DFT results

We ran r2SCAN+rVV10 on the reaction O-SnBr3* + H2O → O-SnBr2(OH)* + HBr (co-reactant's ligand exchange; following O-H* + SnBr4 → O-SnBr3* + HBr; the grafted Sn is bonded to one O of the surface) on α-cristobalite SiO₂(101) at a hydroxyl coverage of 4.9 nm⁻² (one OH per silanol Si) (cell area 1.63 nm²) (remark: this method missed its lab check on barriers) and found that its ΔE‡ relative to the adsorbed reactants is 1.15 eV, its barrier height measured from the separated reactants is 0.11 eV, its activation barrier for the reverse reaction, starting from the adsorbed products is 0.07 eV and its overall energy barrier including desorption (largest rise from any state to a subsequent one) is 1.56 eV.